Calculated properties

| formula | space group | system | functional | remark | result |
|---|---|---|---|---|---|
| Ru(0001) with a quarter monolayer of atomic oxygen adsorbed at hcp hollows in a (2×2) arrangement | - | O atom (bonded to C and Hf; one of 2 alike) of intact adsorbed Hf(OMe)4, coverage = 0.99/nm2 | r2SCAN+rVV10 | - | d_O-C 1.41 angstrom; d_O-Hf 1.92 angstrom; perpendicular height above the outermost heavy atom of the adsorbate-free substrate 3.0 angstrom |
| bare (0001) surface of α-Al2O3 | - | O atom (bonded to C, and to Al of the surface) of intact adsorbed acetone, coverage = 0.73/nm2 | r2SCAN+rVV10 | - | d_O-C 1.24 angstrom; O–Al(surf) bond length 1.87 angstrom; perpendicular height above the outermost heavy atom of the adsorbate-free substrate 2.2 angstrom |
| SiO2(101) (α-cristobalite, single SiOH: 4.9 nm⁻²) | - | O atom (bonded to C and Hf; one of 4 alike) of intact adsorbed Hf(OiPr)4, coverage = 0.61/nm2 | r2SCAN+rVV10 | at best metastable, as a reacted form is lower | d_O-C 1.41 angstrom; d_O-Hf 1.91 angstrom; perpendicular height above the outermost heavy atom of the adsorbate-free substrate 2.7 angstrom |
| 4H-SiC | P63mc | interstitial F next to interstitial O, 4H polytype, charge +1, Cs symmetry | RPBE at r2SCAN's lattice | - | O-C bond distance at the defect site 1.398 angstrom; F-C bond distance at the defect site 1.464 angstrom |